First-principles data

The reaction O-SiH3* + Me2NNH2 → O-SiH2(NHNMe2)* + H2 (co-reactant's ligand exchange; following O-H* + SiH3(NiPr2) → O-SiH3* + HNiPr2; the grafted Si is bonded to one O of the surface) on α-cristobalite SiO2(101) surface with 4.9 single silanol groups/nm² (1.63 nm² cell) was studied in r²SCAN+rVV10, where its highest occupied orbital energy E_HOMO of the unreacted slab (vacuum level at zero) equals -8.12 eV, its energy of the slab's lowest unoccupied state relative to the vacuum level before reaction equals -1.52 eV and its change in the supercell dipole moment along the outward surface normal from the pre-reaction surface to the TS equals 0.51 e Å. The reaction Ga-N-H* + BCl3 → Ga-N-BCl2* + HCl (next cycle's ligand exchange; following N-H* + GaMe3 → N-GaMe2* + CH4 and then N-GaMe2* + NH3 → N-GaMe(NH2)* + CH4 and then N-GaMe(NH2)* + NH3 → N-Ga(NH2)2* + CH4; the grafted Ga is bonded to one N and one NH2 of the surface) on β-Si3N4(0001) with 6.0 NH2 and 6.0 NH per nm² (1.50 nm² cell) was studied in r²SCAN+rVV10, where its highest occupied level of the slab relative to the vacuum level after the reaction and removal of any gaseous product equals -5.29 eV, its post-reaction slab LUMO (vs. vacuum, any volatile product removed) equals -1.40 eV and its change in outward dipole moment per cell from the pre-reaction to the post-reaction surface (any gaseous product removed) equals -0.68 e Å. The reaction NH2* + H2O2 → OOH* + NH3 (surface group's replacement) on NH2/H-terminated AlN(10-10) (one NH2 per surface Al, one H per surface N) (0.93 nm² cell) was studied in r²SCAN+rVV10, where its highest occupied orbital energy E_HOMO of the unreacted slab (vacuum level at zero) equals -5.28 eV and its energy of the slab's lowest unoccupied state relative to the vacuum level before reaction equals -1.14 eV. The etch step (*Ge)2(*GeH)Ge(NH2) + HCl(g) → (*Ge)2GeCl(NH2) + *GeH2 (HCl breaking the Ge-Ge dimer bond) on Ge(100)-(2×1):H with one H per dimer atom (1.28 nm² cell) was studied in r²SCAN+rVV10 (remark: its k-points omit Γ, so the gap may be too wide), where its slab valence band maximum (VBM) including surface states, relative to vacuum, before reaction equals -4.74 eV and its slab LUMO energy vs. vacuum before the reaction step equals -3.35 eV. The etch step ClF3(g) → ClF2 (on 1 As and 1 In) + F (on 1 In) (ClF3 breaking its Cl-F bond) on uncovered InAs (110) crystal face (1.57 nm² cell) was studied in r²SCAN+rVV10 (remark: its k-points omit Γ, so the gap may be too wide), where its slab valence band maximum (VBM) including surface states, relative to vacuum, before reaction equals -5.40 eV and its slab LUMO energy vs. vacuum before the reaction step equals -3.72 eV. Within r²SCAN+rVV10, the reaction O-H* + ZrI4 → O-ZrI3* + HI (first ligand exchange) on hydroxylated m-HfO2(-111) with 2.3 terminal and 2.3 bridging OH per nm² (1.31 nm² cell) (remark: other bonds change too) is found to have a highest occupied level of the slab relative to the vacuum level after the reaction and removal of any gaseous product of -6.73 eV, a post-reaction slab LUMO (vs. vacuum, any volatile product removed) of -3.66 eV and a change in outward dipole moment per cell from the pre-reaction to the post-reaction surface (any gaseous product removed) of -0.50 e Å. The reaction O-H* + SiMeCl3 → O-SiMeCl2* + HCl (first ligand exchange) on hydroxylated α-Al2O3(0001), with 15.3 bridging OH per nm² (1.37 nm² cell) was studied in r²SCAN+rVV10, where its highest occupied orbital energy E_HOMO of the unreacted slab (vacuum level at zero) equals -5.57 eV, its energy of the slab's lowest unoccupied state relative to the vacuum level before reaction equals -0.60 eV, its highest occupied level of the slab relative to the vacuum level after the reaction and removal of any gaseous product equals -6.03 eV and its post-reaction slab LUMO (vs. vacuum, any volatile product removed) equals -0.84 eV. The reaction O-H* + Zr(MeCp)2Me(OMe) → O-Zr(MeCp)2Me* + MeOH (first ligand exchange) on monoclinic ZrO2(-111) hydroxylated to 4.5 bridging OH/nm² (1.33 nm² cell) was studied in r²SCAN+rVV10, where its highest occupied orbital energy E_HOMO of the unreacted slab (vacuum level at zero) equals -6.53 eV, its energy of the slab's lowest unoccupied state relative to the vacuum level before reaction equals -2.10 eV, its change in the supercell dipole moment along the outward surface normal from the pre-reaction surface to the TS equals 0.32 e Å and its Hirshfeld charge at the TS geometry of the H atom taking part in the reaction equals 0.07 e.